formula  symmetry  system  theory  conduction band minimum below the vacuum level [eV]  experiment
BaTa2O6(100) surface  Pbam, #55  9.1 Å thick film  PBE  3.05  -
CdSnAs2(11-20) surface  R-3m, #166  4.0 Å thick film  rSCAN  3.99  CdSnAs2 (I-42d): electron affinity 4.9 eV